According to r2SCAN on r2SCAN+rVV10 geometries, the adsorbed product of the step (O)2HfCl2* + H2O → (O)2HfCl(OH)* + HCl (earlier: HfCl4 binds at O-H and loses Cl as HCl, then the grafted group loses Cl as HCl to another O-H) on hydroxylated m-HfO$_{2}$(-111) with terminal and bridging OH coverages of 2.3 and 2.3 nm⁻² (surface concentration Γ = 0.76 nm⁻²) (remark: the product may have lower forms) has an adsorption-induced vacuum level shift ΔE$_{vac}$ (relative to the surface without adsorbate) of 0.22 eV.
According to HSE06 ΔSCF on r2SCAN+rVV10 geometries, a Pd atom (bonded to 4 O) of gaseous bis(hexafluoroacetylacetonato)palladium (Pd(hfac)2) (molecule in isolation) (remark: its lab check passed, but lacked some of these elements; its calibration, in a metal, may not carry over; functionals disagree widely; less sure for a transition metal in a compound) has a Pd 3d5/2 core ionization energy (vacuum-level reference, calibrated using one measured peak) of 345.55 eV.
At the ωB97X-D3(BJ) level, the exit-channel complex of the protolysis TiCl$_{4}$(g) + N$_{2}$H$_{4}$(g) → Ti(NH$_{2}$NH)Cl$_{3}$(g) + HCl(g) (singlet state) shows a H–Cl distance (bond formed in the reaction) of 1.30 Å and a MBO(H–Cl) for the bond formed during the reaction of 0.93.
According to DFT-r2SCAN, O-deficient site (V_O) with added F close to the a-Al$_{2}$O$_{3}$/a-In$_{3}$GaZn$_{2}$O$_{8}$ interface (at a depth of 0.6 Å in amorphous In$_{3}$GaZn$_{2}$O$_{8}$ from interface 2) (remark: one site in one model; shallow levels aren't counted) has a stable charge q between the valence and conduction band edges of a-In$_{3}$GaZn$_{2}$O$_{8}$ of 1 e.